optB88-vdW gives CoGaAl2 [Cmcm] a N(E) within ~0.2 eV of EF of 0.384 states/eV per atom.